{"compound": "Pb2SSe (11-20)", "space_group": "R-3m", "system": "8.6 Å thin film", "method": "PET-OMAD-S (machine-learned potential)", "specific surface energy [J m⁻²]": 0.34}
{"compound": "AuIn4", "space_group": "I4/mmm", "system": "neutral vacancy on the gold sublattice, in the indium-rich limit, using a cell of 25 atoms", "method": "SevenNet-0 (machine-learned potential)", "defect formation enthalpy ΔH_f [eV]": -0.48}
{"compound": "aluminium diboride (AlB2)", "space_group": "P6/mmm", "system": "(11-20) face, 9.0 Å thin film", "method": "DFT-PBE", "N(E) within ~0.2 eV of E_F [states/eV per atom]": 0.178}
{"compound": "Pt5CdAs", "space_group": "P4/mmm", "method": "DFT-PBE", "remark": "doubtful", "N(E) within ~0.4 eV of E_F [states/eV per atom]": 0.426}
{"compound": "copper(II) metasilicate (CuSiO3)", "space_group": "Cm", "method": "DFT-HSE06", "total magnetic moment per atom [μ_B/atom]": 0.20}
{"compound": "CuInO2", "space_group": "P63/mmc", "system": "N substituting for O, 25% N", "method": "DFT-HSE06", "remark": "doubtful: the run may have ended in a false, metastable or unconverged electronic or spin state", "calculated largest energy gap near the Fermi level [eV]": 0.822, "calculated highest occupied to lowest unoccupied eigenvalue gap [eV]": 0.000, "net spin magnetic moment per cell [Bohr magnetons]": 0.359, "maximum local spin moment [Bohr magnetons]": 0.153}
{"compound": "Ge2HfSiN4O2", "space_group": "P1", "method": "DFT-PBEsol", "volume [Å³ per atom]": 14.7}
{"compound": "MoW2", "system": "slab model of the (001) surface, ≈14 Å thick, W → Ru substitution at the outermost W sites", "method": "DFT-r2SCAN", "work function [eV]": 4.32}
{"compound": "potassium chloroplatinite (K2PtCl4)", "space_group": "P4/mmm", "system": "neutral vacancy on the platinum sublattice, cell size N_atoms = 28", "method": "DFT-r2SCAN", "net spin magnetic moment per cell [Bohr magnetons]": 2, "maximum local spin moment [Bohr magnetons]": 0.323}
{"compound": "zinc-blende ZnS", "space_group": "F-43m", "measured": "a = 5.406 Å (zincblende)", "method": "DFT-PBEsol", "lattice parameter a [Å]": 5.359}
{"compound": "Cd4S3Se", "space_group": "P-43m", "method": "DFT-r2SCAN", "volume [Å³ per atom]": 26.3}
{"compound": "Li2O", "space_group": "Fm-3m", "system": "(111) surface, 10.6 Å film", "method": "DFT-r2SCAN", "calculated direct band gap [eV]": 3.426}
{"compound": "In2Al3Sb2As3", "space_group": "Cm", "system": "Si substituting for Sb (next to 1 Al and 3 In), 1 in 6", "method": "DFT (LDA)", "remark": "doubtful: it includes the strain energy of another functional's geometry", "energy of substitution [eV]": 0.68}
{"compound": "Hf2ZrSe3Te3", "space_group": "P3m1", "system": "Sn substituting for Hf (site 2 of 2), 1 in 8", "method": "DFT (LDA)", "remark": "doubtful: it includes the strain energy of another functional's geometry", "energy of substitution [eV]": 2.99}
{"compound": "ZnCdTi2O6", "space_group": "R3", "method": "DFT-PBE", "remark": "doubtful", "hole effective mass (harmonic mean over directions) [m0]": 1.747}
{"compound": "CdInAlO4", "space_group": "R3m", "system": "(11-20) surface, 8.4 Å film", "method": "DFT-PBE", "E_vac − E_CBM [eV]": 4.68}
{"compound": "Pb2TeS", "space_group": "R-3m", "system": "(11-20) surface, 6.5 Å film", "method": "DFT (LDA)", "work function [eV]": 4.66}
{"compound": "Hf4S10Zr", "space_group": "C2/m", "system": "two-dimensional (2D) nanosheet, 1 layer thick", "method": "PBE+D3(BJ)", "E_vac − E_CBM [eV]": 5.19}
{"compound": "HfS4Sn (100)", "space_group": "P21", "system": "18.6 Å thin film", "method": "DFT-PBE", "ionization potential [eV]": 6.46}
{"compound": "iron monosilicide (FeSi)", "system": "slab model of the (001) surface, ~9 Å thick", "method": "DFT-PBEsol", "remark": "doubtful", "work function [eV]": 4.64}
{"compound": "CuPt-type AlInP2 (11-20)", "system": "4.0 Å thin film", "method": "DFT-PBEsol", "E_vac − E_CBM [eV]": 3.75}
{"compound": "Zr3CN2", "space_group": "Immm", "system": "(001) surface, 4.9 Å film", "method": "DFT-PBEsol", "N(E) within ~0.2 eV of E_F [states/eV per atom]": 0.332}
{"compound": "Hg2MnS3", "space_group": "I-4m2", "system": "substitutional bismuth on the mercury site, 1 in every 8 substituted", "method": "DFT-PBEsol", "remark": "doubtful", "net spin magnetic moment per cell [Bohr magnetons]": 0.065, "maximum local spin moment [Bohr magnetons]": 3.732}
{"compound": "SnSi2N4", "space_group": "P21/m", "system": "B substituting for Si (site 2 of 2), 1 in 8", "method": "PBEsol+D3(BJ)", "remark": "doubtful: the moment doesn't fit the electron count, so bands are partly filled on this k-mesh", "net spin magnetic moment per cell [Bohr magnetons]": 0.640, "maximum local spin moment [Bohr magnetons]": 0.235}